compound, system, method, remark, result
amorphous TiO₂ surface with an OH density of 4.1 nm⁻², "reaction O-H* + Si(nPr)(OMe)3 → O-Si(nPr)(OMe)2* + MeOH (Si(nPr)(OMe)3 = trimethoxy(propyl)silane), 1.46 nm² cell", optB88-vdW//r²SCAN+rVV10, not checked against measurements; one patch of a glass that a learned potential made, "reaction energy from the separated reactants to the adsorbed products -0.94 eV; ΔE, separated reactants → separated products -0.44 eV; reaction energy including product desorption, relative to the separated reactants, with the surface annealed -0.63 eV; gaseous product desorption energy 0.50 eV"
"bare (010) surface of NiSi (space group Pnma, b < a and b < c)", "surface Ni atom (bonded to 4 Si, and to Mo of the adsorbate; 0.1 Å below the adsorbate-free surface's top heavy atom) beside reacted MoF6 (split into F4Mo (on Ni and Si) and 2 × F (on Si)), coverage 0.89 per nm²", PBEsol ΔSCF on r²SCAN+rVV10 geometries, "its lab check passed, but had no case like this; the thin slab distorts; the surface is metastable, as it has a lower form; its calibration, in a metal, may not carry over; other products may be lower", Fermi-referenced Ni 2p3/2 XPS binding energy calibrated to a single measured peak 852.85 eV
a-InGaZnO₄ at a low density of 5.53 g/cm³, "Zn atom (bonded to 4 O at 1.92 to 2.19 Å), defect-free, quenched sample 8", r²SCAN with semicore states, such values missed their lab check; a learned potential made the glass, ⁶⁷Zn quadrupolar coupling constant C_Q 48.2 MHz
bare bixbyite In₂O₃(111) surface, "reaction In* + 3 HCl(g) + N2H4(g) → In vacancy holding 3 H + InCl3(N2H4)(g) at a top In atom (originally bonded to 5 O), 1.78 nm² cell", rev-vdW-DF2//r²SCAN+rVV10, not checked against measurements; the last uptake includes an O atom's return to its site, overall energy of reaction per atom etched -2.50 eV
bilayer of α-In2Se3-type Ga2Se3 (fourfold side down) in AbBcA BaAcB stacking, "sites lettered from the bottom, anions in capitals", r²SCAN+rVV10, not checked against measurements, "valence-band maximum (VBM) aligned to the vacuum above the slab (at a fraction 0.32 of the Γ→M line) -6.369 eV; layer-resolved VBM weight (layer 1, numbered bottom to top) 0.00 %; layer-resolved VBM weight (layer 2, numbered bottom to top) 100 %; M-valley conduction band edge E_c relative to the vacuum level on the upper side -6.078 eV; fraction of the CBM probability density in layer 1 from the bottom 97 %; fraction of the CBM probability density in layer 2 from the bottom 3 %"
amorphous HfO₂ surface with an OH density of 6.7 nm⁻², "reaction [C4H4N]* + HfCl4 → Cl* + [C4H4N]HfCl3 at a full inhibitor layer of pyrrole (bound by pyrrole + OH* → C4H4N* + H2O; 3.3 per nm²), less one molecule per cell,, 1.19 nm² cell", rev-vdW-DF2//r²SCAN+rVV10, not checked against measurements; one patch of a glass that a learned potential made; the separated products may be too high, "ΔE, separated reactants → separated products -0.08 eV"
splitting of chemisorbed SiBrI into adsorbed SiI and a bromine adatom on Si-terminated NbSi₂(10-12), -, RPBE//rev-vdW-DF2, -, activation energy from the adsorbed reactant 0.19 eV
Gd_Hf defect at the head-to-tail 90° (011) domain wall in Pca21 HfO₂, "a twin that exchanges b and c, by the operation (a,c,b), charge -1, defect at (0, 0, 0) of the non-polar parent's cell, one defect per 74 Å² of wall, wall moving with oxygen staying in its cation tetrahedron", LDA on r²SCAN+rVV10 geometries, "not checked against measurements; the periodic cell distorts the wall's potential step; the wall slides freely from some places; uncorrected for its images' field, which can attract the wall", "largest overall uphill energy for the domain wall to get past the defect, easier of the two directions 0.291 eV; highest overall energy barrier for domain-wall motion past the defect in the harder direction 0.339 eV"
oxidative addition reaction Ru(dmbd)(CO)₂ + H₂O → RuH(dmbd)(OH)(CO)₂ in the gas phase, "dmbd: 2,3-dimethylbutadiene", PBE0-D3(BJ)//ωB97X-D3(BJ), "the same calculation in ωB97M-V missed its lab check on activation energies; part of the path wasn't followed, so the barrier may be higher", enthalpic barrier at 298 K from infinitely separated reactants along the singlet reaction path 96.8 kJ mol⁻¹
formation of cyclo[C(CC)CCHCHCHCH]* and H* from cyclo[C(CC)CHCHCHCHCH]* on the Ru(10-15) facet, -, rev-vdW-DF2, not checked against measurements, reaction energy at infinite separation of the adsorbed species 0.04 eV
amorphous SiO2 with 4.1 OH per nm², "band of the antisymmetric Si-O stretch of O bonded to two Si (one mode per cell) at the reacting site after the step O-H* + Si(nPr)(OMe)3 → O-Si(nPr)(OMe)2* + MeOH, 1.5 nm² cell", rev-vdW-DF2, "such values missed their lab check in r2SCAN+rVV10; one small patch, and a learned potential made the glass; the product may have lower forms", ν̃_harm 1126 cm⁻¹
(110)-stacked superlattice of perovskite-structured SrTiO₃ and CaZrO₃, "1 and 1 cation planes in turn, stress-free, space group Ccc2, pseudocubic axes a ≤ b, single domain at 0 K and fixed strain", DFT (LDA), "the same calculation in r2SCAN+rVV10 missed its lab check; the cell is polar, so this may be a frozen ferroelectric's response; omits the quantum motion that keeps real SrTiO3 non-polar", Tr(ε_static)/3 38.4; ε_⊥(ω = 0) normal to the layers 49.9; ε_s along a 46.2; static dielectric constant along b 46.2; static permittivity parallel to the c axis 22.8
gas-phase reaction SiHMe(OEt)2 + H2O → SiMe(OH)(OEt)2 + H2, -, transition-state theory on r²SCAN-D4//PBE0-D3(BJ), not checked against measurements; the barrier from the reactants' complex may be much higher, common logarithm of the pseudo-unimolecular rate constant in s⁻¹ at 200 °C with the co-reactant at 100 Pa -10.9; common logarithm of the pseudo-unimolecular rate constant in s⁻¹ at 300 °C with the co-reactant at 100 Pa -8.7; common logarithm of the pseudo-unimolecular rate constant in s⁻¹ at 400 °C with the co-reactant at 100 Pa -7.1
the aqueous cleavage of the Si-H bond of Si(OSiH3)(SiH3)(OH)-H (a cluster model of silicon with oxygen) by HF, "3 further explicit waters, etchant at 1 mol/L, associative path", LC-ωPBE-D3(BJ)/SMD//B3LYP-D4, this method missed its lab check, "effective activation Gibbs energy at 25 °C (maximum rise above the lowest preceding minimum, reactants included) 74.2 kJ mol⁻¹; log10 of the Eyring rate constant per bond (s⁻¹) at 25 °C and 1 M etchant -0.2"
C in place of one Ru atom 0.2 Å below the Ru/Si-terminated CsCl-type RuSi(110) surface, C relaxes off the site, RPBE on rescaled rev-vdW-DF2 geometries, the same calculation in rev-vdW-DF2 missed its lab check on pure metals, "substitution energy of C for Ru (C referenced to gas-phase CH₄ minus 2 H₂, Ru to solid Ru) 3.97 eV; segregation energy relative to the equivalent site 4.2 Å below the surface (negative if this site is favored) -1.34 eV"
TiP-type HfAs, r2SCAN structure, PBEsol + Boltzmann transport with a constant mean free path, not checked against measurements, "transverse orbital magnetoresistance Δρ/ρ at Bλ = 100 T nm (averaged over three axes) 4.7 %; transverse orbital magnetoresistance Δρ/ρ at Bλ = 1000 T nm (averaged over three axes) 120 %; orbital Δρ/ρ (B ∥ I, three-axis average, Bℓ = 100 T nm) 2.8 %; orbital Δρ/ρ (B ∥ I, three-axis average, Bℓ = 1000 T nm) 40 %"
hydroxylated (-111) surface of monoclinic ZrO₂ with 4.5 bridging OH groups per nm², "band of the bend of OH bonded to two Zr (the lower in wavenumber of 2 such; 2 modes per cell) at the reacting site before the step O-H* + HfCl4 → O-HfCl3* + HCl, 1.3 nm² cell", r²SCAN+rVV10, such values missed their lab check in r2SCAN+rVV10, intensity-weighted harmonic frequency ΣI_iω_i/ΣI_i 709 cm⁻¹; vibrational wavenumber in the harmonic approximation with hydrogen exchanged for deuterium 525 cm⁻¹
SiCl₃I on a C54 TiSi₂(131) surface terminated by both Si and Ti atoms (indexed with a < b < c), -, optB88-vdW//rev-vdW-DF2, "the same calculation in rev-vdW-DF2 missed its lab check on binding energies; an adsorbate has partly split; some starts fell apart, so it may be short-lived", harmonic Gibbs free energy of adsorption at 10 Pa and 200 °C -1.15 eV; harmonic Gibbs free energy of adsorption at 10 Pa and 300 °C -0.90 eV; harmonic Gibbs free energy of adsorption at 10 Pa and 400 °C -0.66 eV
Mg at the Σ5 (001) twist grain boundary in bcc Mo, "substituting for Mo, 1.01 solute atoms per nm²", r²SCAN + Landauer transport, this method missed its lab check on pure metals' clean boundaries; may not be converged, change in specific resistance relative to the clean grain boundary -0.020 fΩ m²; specific resistance 1.10 fΩ m²; electron reflection coefficient R (mean) 57.5 %; Landauer–Büttiker conductance per unit area 0.5251 ×10¹⁵ S/m²
clean Ge(001)-2×1, "reaction AsH2C(CH3)3(g) → AsHC(CH3)3* + H* (dissociative adsorption) at neighbouring atoms of two dimers in one row (bare Ge and bare Ge), 2.56 nm² cell", transition-state theory on rev-vdW-DF2//r²SCAN+rVV10, r2SCAN+rVV10 missed its lab check on barriers, "lg(k/s⁻¹), adsorbed state → TS, at 300 °C 8.1; lg(k/s⁻¹), adsorbed state → TS, at 400 °C 8.8; lg(k/s⁻¹), adsorbed state → TS, at 500 °C 9.3"
the gas-phase dissociative ionization e⁻ + TaClBr4 → TaBr4 + Cl⁺ + 2 e⁻, -, PBE0-D3(BJ)//ωB97X-D3(BJ), not checked against measurements, thermochemical onset at 0 K 16.52 eV
"Pca2₁ HfO₂ with 6.25% Al on cation sites, compensated by vacancies on 1.56% of O sites", "clamped to the polar phase's (111) plane at +3% biaxial strain, in its own lowest orientation, one quasi-random Hf30Al2O63 cell", r²SCAN+rVV10, not checked against measurements; the best-oriented polar phase is strongly distorted, total energy referenced to the monoclinic film 41.9 meV per formula unit
gaseous ReI, name: rhenium monoiodide, binary-encounter-Bethe (BEB) theory on Hartree-Fock orbitals with an ωB97M-V threshold, not checked against measurements; Hartree-Fock's electronic state may differ from DFT's; a ground state's spin is unsure, Maxwellian electron-impact ionization rate coefficient at T_e = 2 eV 9.1e-16 m³/s; Maxwellian electron-impact ionization rate coefficient at T_e = 3 eV 5.4e-15 m³/s; Maxwellian electron-impact ionization rate coefficient at T_e = 5 eV 2.7e-14 m³/s; Maxwellian electron-impact ionization rate coefficient at T_e = 10 eV 1.1e-13 m³/s
gas-phase dissociative ionization e⁻ + GaMe2(hfac) → GaMe(hfac) + CH3⁺ + 2 e⁻, hfac: hexafluoroacetylacetonato, PBE0-D3(BJ)//ωB97X-D3(BJ), not checked against measurements, thermochemical onset at 0 K 12.85 eV